Calculated properties

Compound & Symmetry & Functional & Remark & ΔE$_{mix}$ vs. Cmc21 Bi$_{2}$OSe$_{2}$ and Cmc21 Sb$_{2}$OSe$_{2}$ [meV atom⁻¹] \\
\hline
Bi1 O1 Sb1 Se2 & No. 36 & PBEsol & doubtful: the cell and its end members may not have kept one structure & 13.93 \\